Q: What does DFT-PBEsol give for In2SnGeTe4 (space group P2/m)?
A: The DOS near EF (about ±0.4 eV) is 0.409 states/eV per atom.

Q: What does mBEEF give for Ba6Mg6In4GaGe (space group P-62m)?
A: The DOS near EF (about ±0.4 eV) is 0.742 states/eV per atom and the energy relative to the composition-weighted average of Ba3Mg3In2Ga and Ba3Mg3In2Ge in their P-62m forms is 2.989 meV atom⁻¹.

Task: estimate the DFT (LDA) result for Zn_Mo in WC-type MoC (1 out of 18).
Answer: DOS near EF (about ±0.4 eV) 0.298 states/eV per atom

Task: estimate the DFT (r2SCAN) result for Ag_Pd in Ca2PtPdSn4 (space group Amm2) (1 out of 4).
Answer: DOS near EF (about ±0.4 eV) 0.314 states/eV per atom

Q: What does BLYP give for a neutral Ir vacancy in Y2Ir3Zn (space group R-3m) (24-atom cell)?
A: The DOS near EF (about ±0.4 eV) is 0.647 states/eV per atom.

Q: What does HSE12 give for FePt3 (space group P4/mmm)?
A: The DOS near EF (about ±0.4 eV) is 0.428 states/eV per atom and the maximum atom-resolved spin moment is 3.989 μ_B.
Experimentally, FePt3 (phase not stated) has an ordered moment of 3.3 μB (for Fe).

Task: estimate the optPBE-vdW result for Nb2TiC3 (space group C2/m).
Answer: DOS near EF (about ±0.4 eV) 0.347 states/eV per atom

Q: What does TPSS give for Mo substituting for W in TaWS2Se2 (space group P3m1) (1 in 4)?
A: The DOS near EF (about ±0.4 eV) is 0.359 states/eV per atom.